Calculated properties

## trigonal LiSiS (P3̄m1)
a calculation of masses (PBEsol's bands fitted to HSE06's, without spin-orbit coupling) results
HSE06 Fermi surface complexity factor for electrons: 2.3
HSE06 electron DOS mass: 0.41 mₑ
smallest principal electron effective mass (HSE06): 0.16 mₑ
HSE06 conduction-band effective mass in the heavy-mass direction: 3.09 mₑ
minimum same-k energy spacing from the lowest conduction band to the next near the conduction band minimum in HSE06: 1.13 eV
assured HSE06 conduction-band complexity factor: 2.3

## rhombohedral Zn₃In₂O₆ (R3m)
HSE results
HSE06 Fermi surface complexity factor for electrons: 1.0
HSE06 electron DOS mass: 0.25 mₑ
smallest principal electron effective mass (HSE06): 0.25 mₑ
HSE06 conduction-band effective mass in the heavy-mass direction: 0.26 mₑ
minimum same-k energy spacing from the lowest conduction band to the next near the conduction band minimum in HSE06: 1.46 eV
assured HSE06 conduction-band complexity factor: 1.0

## PbS (Cmcm)
a calculation of masses (PBEsol's bands fitted to HSE06's, with spin-orbit coupling) results
HSE06 Fermi surface complexity factor for electrons: 2.4
HSE06 electron DOS mass: 0.44 mₑ
smallest principal electron effective mass (HSE06): 0.19 mₑ
HSE06 conduction-band effective mass in the heavy-mass direction: 0.37 mₑ
minimum same-k energy spacing from the lowest conduction band to the next near the conduction band minimum in HSE06: 0.68 eV
assured HSE06 conduction-band complexity factor: 2.0

## InAlTe3 (Cc)
a calculation of masses (PBEsol's bands fitted to HSE06's, with spin-orbit coupling) results
HSE06 Fermi surface complexity factor for electrons: 2.1
HSE06 electron DOS mass: 0.51 mₑ
smallest principal electron effective mass (HSE06): 0.22 mₑ
HSE06 conduction-band effective mass in the heavy-mass direction: 0.47 mₑ
minimum same-k energy spacing from the lowest conduction band to the next near the conduction band minimum in HSE06: 0.16 eV
assured HSE06 conduction-band complexity factor: 2.1

## orthorhombic TlCl (Cmcm)
a calculation of masses (PBEsol's bands fitted to HSE06's, with spin-orbit coupling) results
HSE06 Fermi surface complexity factor for electrons: 2.6
HSE06 electron DOS mass: 0.67 mₑ
smallest principal electron effective mass (HSE06): 0.34 mₑ
HSE06 conduction-band effective mass in the heavy-mass direction: 0.38 mₑ
minimum same-k energy spacing from the lowest conduction band to the next near the conduction band minimum in HSE06: 0.29 eV
assured HSE06 conduction-band complexity factor: 2.1